Computed values

Calculations on rhombohedral InAlO3 (R3c) ((11-20)-plane biaxial strain: +4.5%, cell clamped out of plane) with HSE06 yield a theoretical smallest direct gap of 3.610 eV.